Computed values

Compound, Symmetry, Method, γ_surf [J/m2]
monoclinic BaBiO3 (100) surface, "C2/m, No. 12", r²SCAN, 0.51